an O vacancy near the interface of monoclinic HfO2(001) on amorphous SiO2 (2.0 Å into the amorphous SiO2 from interface 1) was studied in HSE (remark: one site in one model; a metastable level; a nearby site is lower; a lower state of another sort isn't counted; this method missed its lab check), where its transition level above valence band of monoclinic HfO2 (+1/0) equals 4.03 eV.